{"formula": "GaInO6Sc2", "sg": "R3", "xc": "MS2", "remark": "doubtful: it includes the strain energy of another functional's geometry", "mixing energy relative to ScInO3 and ScGaO3 in the R32 structure [meV per atom]": -2.019}